First-principles data

Ti6CSb2 (space group P-62m) | hybrid DFT (HSE06) (remark: doubtful: it includes the strain energy of another functional's geometry) | formation energy: -0.54 eV/atom
Ga3 Y1 (space group Pm-3m, No. 221), using the YAl3 cell parameters | vdW-DF3-opt2 | density of states within about 0.2 eV of the Fermi level: 0.413 states/eV per atom | mean Fermi velocity: 7.461 10⁵ m/s
In2 Rh1 Y1 (space group Cmcm, No. 63) | DFT (PBEsol) | lowest optical phonon at the zone centre (negative if imaginary): 81.08 cm⁻¹
Ti2Ni3 (space group C2/m) | AM05 (remark: doubtful: it includes the strain energy of another functional's geometry) | formation energy: -0.38 eV/atom
delafossite AgAlO2 (space group R-3m), -1.5% uniaxial strain along [1-100] | DFT (PBEsol) | energy relative to the unstrained cell: 2.303 meV/atom | uniaxial stress, positive in tension: -4.222 GPa
Br2 Cs3 F1 (space group P-3m1, No. 164) | DFT (r2SCAN) (remark: doubtful) | hole mass (harmonic mean over directions): 2.209 m_e
Br3 Cl3 Na2 Te1 (space group Cm, No. 8) | DFT (r2SCAN) | mean electron effective mass: 1.15 m_e
Mg4 O1 Sb2 (space group I4/mmm, No. 139) | MACE-MPA-0 (machine-learned potential) | elastic constant C44: 26.31 GPa | Poisson's ratio (Hill average): 0.269 | longitudinal speed of sound in a polycrystal: 4.797 km/s | transverse speed of sound in a polycrystal: 2.698 km/s | elastic Debye temperature: 332.7 K
Al3BSb3As (space group Amm2) | DFT (PBEsol) | formation energy: 0.02 eV/atom
Co5 Ni1 (space group P2/m, No. 10), using the NiCu5 cell parameters | DFT (PBEsol) | lowest optical phonon at the zone centre (negative if imaginary): 119.1 cm⁻¹
Al1 Ga1 Sb2 (space group P3m1, No. 156), periodic 3/3 multilayer | DFT (r2SCAN) | density: 4.845 g/cm³ | mean distance to the nearest neighbour: 2.661 Å | lattice constant a: 4.354 Å | lattice constant c: 21.30 Å | mean distance from Ga to its 4 nearest neighbours: 2.661 Å | mean distance from Al to its 4 nearest neighbours: 2.670 Å
Mg1 Pt2 Sr1 Zr1 (space group I-4m2, No. 119) | MACE-MPA-0 (machine-learned potential) | lowest optical phonon at the zone centre (negative if imaginary): 79.03 cm⁻¹